tetragonal Ir$_2$Rh (I4$_1$/amd); DFT-PBEsol; density of states within about 0.4 eV of the Fermi level: 1.052 states/eV per atom
orthorhombic Hf$_2$Zr$_4$GaSb$_2$ (Amm2); HISS; density of states within about 0.4 eV of the Fermi level: 0.285 states/eV per atom; energy of mixing from Hf6GaSb2 and Zr6GaSb2 in the P-62m structure: -30.07 meV/atom
1T-PdTe$_2$, rhenium at the palladium position (RePd), 1 in 9; HSE12; density of states within about 0.4 eV of the Fermi level: 0.338 states/eV per atom
monoclinic Mg$_4$CuIn (C2/c); HISS; density of states within about 0.4 eV of the Fermi level: 0.294 states/eV per atom